Computed values

a VNb2C2(001) slab (space group C2/m, monoclinic) (5.5 Å film) was studied in PET-MAD-S 1.6 (machine-learned potential), where its surface energy per unit area equals 2.74 J m-2.
a Rh3Ir(100) slab (space group I4/mmm, tetragonal) (7.6 Å film) was studied in r2SCAN+SOC, where its surface energy per unit area equals 2.83 J m-2.
Within r2SCAN+rVV10, a CuCaAs(11-20) slab (space group P-6m2, hexagonal) (6.1 Å film) (remark: doubtful: it includes the strain energy of another functional's geometry) is found to have a surface energy per unit area of 1.26 J m-2.
a Ca2RaAs2(11-20) slab (space group P-3m1, trigonal) (4.9 Å film) was studied in r2SCAN, where its surface energy per unit area equals 0.66 J m-2.
Within HSE06, a Sn2InSe4(110) slab (space group I-42d, tetragonal) (3.5 Å film) (remark: doubtful: it includes the strain energy of another functional's geometry) is found to have a surface energy per unit area of 0.38 J m-2.
Within HSEsol, a ZnCuTe2(11-20) slab (space group P3m1, trigonal) (4.1 Å film) (remark: doubtful: it includes the strain energy of another functional's geometry) is found to have a surface energy per unit area of 0.33 J m-2.
a PdAsO4(110) slab (space group I4_1md, tetragonal) (6.9 Å film) was studied in HSEsol (remark: doubtful: it includes the strain energy of another functional's geometry), where its surface energy per unit area equals 0.32 J m-2.
The (100) face of YTaO4 (yttrium tantalate) (space group I4_1md, tetragonal) (10.4 Å film) was studied in r2SCAN, where its surface energy per unit area equals 0.92 J m-2.
a L21 InPt2Sc(110) slab (6.9 Å film) was studied in r2SCAN, where its surface energy per unit area equals 1.17 J m-2.
Within r2SCAN, the (010) surface of V3C (space group Pnma) (9.8 Å film) is found to have a surface energy per unit area of 3.23 J m-2.
Within HSE06, a hcp tin(0001) slab (space group P6_3/mmc, hexagonal) (16.0 Å film) (remark: doubtful: it includes the strain energy of another functional's geometry) is found to have a surface energy per unit area of 0.44 J m-2. Experiment gives Sn (I41/amd) a mean surface energy of 0.673 J/m² (at melting point, in vacuum, zero creep).
The (100) surface of Pt7Ga2Sn (space group I4/mmm) (8.1 Å film) was studied in r2SCAN+SOC (remark: doubtful: it includes the strain energy of another functional's geometry), where its surface energy per unit area equals 1.68 J m-2.
Within SevenNet-l3i5 (machine-learned potential), the (001) face of Pb2O3 (lead sesquioxide) (space group Pnma, orthorhombic) (8.8 Å film) is found to have a surface energy per unit area of 0.58 J m-2.
Within PBEsol, the (110) surface of Ir3CoSi2 (space group Pmc21) (3.5 Å film) is found to have a surface energy per unit area of 2.62 J m-2.
an Al2Ir6B(111) slab (space group Fm-3m, cubic) (18.1 Å film) was studied in vdW-DF-cx (remark: doubtful: it includes the strain energy of another functional's geometry), where its surface energy per unit area equals 2.84 J m-2.
Within optB88-vdW, an AlCo3Mn2(010) slab (space group Cmmm, orthorhombic) (5.9 Å film) (remark: doubtful: it includes the strain energy of another functional's geometry) is found to have a surface energy per unit area of 2.97 J m-2.
Within PBEsol+D3, a wurtzite cadmium oxide(11-20) slab (space group P6_3mc, hexagonal) (7.2 Å film) is found to have a surface energy per unit area of 1.19 J m-2. In experiments on CdO (Fm-3m), the mean surface energy is 0.5 J/m² (rough surface enthalpy from heat of dissolution of powder, heat of solution calorimetry).
Within PET-OMat-S (machine-learned potential), a RhSc3(010) slab (space group Pnma, orthorhombic) (12.6 Å film) is found to have a surface energy per unit area of 1.04 J m-2.
Within r2SCAN+rVV10+SOC, a CaRb2Br4(110) slab (space group C2/m, monoclinic) (8.2 Å film) (remark: doubtful: it includes the strain energy of another functional's geometry) is found to have a surface energy per unit area of 0.28 J m-2.
an Al2In2P3As(11-20) slab (space group P3m1, trigonal) (10.1 Å film) was studied in PBEsol, where its surface energy per unit area equals 0.67 J m-2.
Within PBEsol, the (100) surface of BaNiGa3 (space group I4mm) (4.4 Å film) is found to have a surface energy per unit area of 0.89 J m-2.
Within r2SCAN, a BiBaS2F(100) slab (space group P4/nmm, tetragonal) (10.3 Å film) is found to have a surface energy per unit area of 0.56 J m-2.
Within r2SCAN+rVV10, the (101) surface of Co2ZnAl3 (space group P4/mmm) (10.9 Å film) is found to have a surface energy per unit area of 2.27 J m-2.
a Ti3HfP2(100) slab (space group I4mm, tetragonal) (5.4 Å film) was studied in SCAN+rVV10 (remark: doubtful: it includes the strain energy of another functional's geometry), where its surface energy per unit area equals 2.28 J m-2.
Within PET-OMat-S (machine-learned potential), the (100) face of InP (indium phosphide) (space group P4_2/mnm, tetragonal) (7.2 Å film) is found to have a surface energy per unit area of 0.38 J m-2. When InP (F-43m) is measured, the surface energy is 0.86 J/m² (single crystal, (110) face, indentation bend fracture).
Within r2SCAN, the (0001) surface of Au3Cu3Ga (space group P63/m) (9.0 Å film) is found to have a surface energy per unit area of 0.97 J m-2.
The (001) surface of PdAsS (space group P213) (11.8 Å film) was studied in LDA (remark: doubtful: it includes the strain energy of another functional's geometry), where its surface energy per unit area equals 0.72 J m-2.
a GaCu2AsSe4(100) slab (space group I-42m, tetragonal) (5.7 Å film) was studied in HSE06 (remark: doubtful: it includes the strain energy of another functional's geometry), where its surface energy per unit area equals 0.46 J m-2.
Within PBEsol, a Bi2In2Ba2P(010) slab (space group C2/m, monoclinic) (6.5 Å film) is found to have a surface energy per unit area of 0.64 J m-2.
a K2PtCl6-type potassium hexachlorotitanate(111) slab (22.5 Å film) was studied in TM (remark: doubtful: it includes the strain energy of another functional's geometry), where its surface energy per unit area equals 0.10 J m-2.
Within PBEsol, a PtFe5(11-20) slab (space group R-3m, rhombohedral) (7.7 Å film) (remark: not the ground state) is found to have a surface energy per unit area of 0.65 J m-2.
a RhHfAs(001) slab (space group Pnma, orthorhombic) (11.3 Å film) was studied in PET-OMAD-S (machine-learned potential), where its surface energy per unit area equals 2.06 J m-2.